DFT results

amorphous HfO2 with 6.7 OH groups/nm², F atom (bonded to Hf; accepting an H bond from O) of intact adsorbed HfF4, coverage 0.84 × 10¹⁴ cm⁻² | PBEsol ΔSCF on r²SCAN+rVV10 geometries (remark: not checked against measurements; one small patch, and a learned potential made the glass) | F 1s binding energy shift relative to F bonded to Hf in gas-phase HfF4 -3.30 eV